{"formula": "monoclinic CaNiSi₂O₆", "sg": "C2/c, no. 15", "case": "uniaxial [001] strain of -1%", "xc": "r2SCAN", "magnetic moment [Bohr magnetons per atom]": 0.2}
{"formula": "orthorhombic Cu₂AlGaO₄", "sg": "Imm2, no. 44", "xc": "PET-OMat-S (machine-learned potential)", "atomic volume [A^3/atom]": 11}
{"formula": "CdInAlSe₄", "case": "nanosheet, with the lattice vectors of CdInAlS₄", "xc": "TPSS", "m_h* (harmonic average over directions) [m_0]": 0.460}
{"formula": "monoclinic K₄CuAgP₂", "sg": "C2/m, no. 12", "case": "+1% biaxial strain parallel to (100)", "xc": "PBE", "m_h* (harmonic average over directions) [m_0]": 1.927}
{"formula": "Bi₅SbTe₉", "case": "nanosheet", "xc": "PBEsol", "CBM depth below vacuum [eV]": 4.4}
{"formula": "tetragonal NiMgZn₂", "sg": "P4/mmm, no. 123", "case": "with the lattice vectors of NiHgZn₂", "xc": "PBE", "remark": "without LO-TO splitting", "maximum zone-center phonon frequency (no LO-TO splitting) [cm^-1]": 187}
{"formula": "KTaO2S", "sg": "P4/mmm", "case": "at 5 GPa", "xc": "PBE", "calculated bandgap [eV]": 0.8}
{"formula": "cubic rubidium hexabromostannate", "sg": "Fm3̄m, no. 225", "case": "with the lattice vectors of Rb₂SnI₆", "xc": "PBE+D3", "calculated bandgap [eV]": 1.4}
{"formula": "monoclinic titanium orthosilicate", "sg": "P2, no. 3", "case": "+2% biaxial strain parallel to (010)", "xc": "MACE-MPA-0 (machine-learned potential)", "atomic volume [A^3/atom]": 17}
{"formula": "Cu11Ni", "sg": "P-6m2", "xc": "PET-OMat-S (machine-learned potential)", "arithmetic mean of the Voigt and Reuss shear moduli [GPa]": 51.64, "E_Hill [GPa]": 138.8, "elastic stiffness constant C11 [GPa]": 225.2, "elastic stiffness constant C12 [GPa]": 125.9, "elastic stiffness constant C13 [GPa]": 93.26, "elastic stiffness constant C33 [GPa]": 257.0}
{"formula": "ordered W₀.₅Mo₀.₅S₂", "case": "nanosheet", "xc": "PBE", "calculated bandgap [eV]": 1.7}
{"formula": "monoclinic Hf₂TiN₃", "sg": "C2/m, no. 12", "case": "uniaxial [001] strain of +2.4%", "xc": "PBE", "lattice parameter a [angstrom]": 13.72, "b [angstrom]": 3.136, "c-axis lattice parameter [angstrom]": 6.443, "mass density [g/cm^3]": 11.00, "⟨d_NN⟩ [angstrom]": 2.192, "smallest first-neighbour distance of hafnium [angstrom]": 2.188}
{"formula": "hexagonal LaAuIn", "sg": "P6̄2m, no. 189", "xc": "PBE", "elastic stiffness constant C33 [GPa]": 99.45, "elastic stiffness constant C44 [GPa]": 38.74, "Poisson's ratio (Hill)": 0.309, "longitudinal sound velocity v_l (polycrystalline) [km/s]": 3.388, "transverse elastic wave velocity in the polycrystal [km/s]": 1.780, "θ_D from the mean sound velocity [K]": 200.3}
{"formula": "KO3Br", "sg": "R3m", "case": "-2% biaxial strain in the (0001) plane", "xc": "PBE+D3", "conduction-band effective mass [m_0]": 0.70}
{"formula": "hexagonal ordered Ge₀.₂₅Si₀.₇₅", "sg": "P6̄m2, no. 187", "case": "+1.5% biaxial strain parallel to (112̄0)", "xc": "GFN1-xTB (tight binding)", "atomic volume [A^3/atom]": 23}
{"formula": "Sn5S3Se7", "sg": "P3m1", "xc": "SevenNet-0+D3(BJ) (machine-learned potential)", "ΔH_f [eV atom⁻¹]": -0.4}